Compound	Theory	Remark	Result
Ru(0001) with 1/4 ML of substitutional Mo in the topmost layer	r2SCAN+rVV10	the added element's arrangement is assumed	ε_d − E_F of surface-layer Mo -0.35 eV; ε_d − E_F of surface-layer Ru -1.50 eV
Mo(110) with 1/4 ML of substitutional Pd in the topmost layer	r2SCAN+rVV10	the added element's arrangement is assumed	ε_d − E_F of surface-layer Mo -0.23 eV; ε_d − E_F of surface-layer Pd -2.75 eV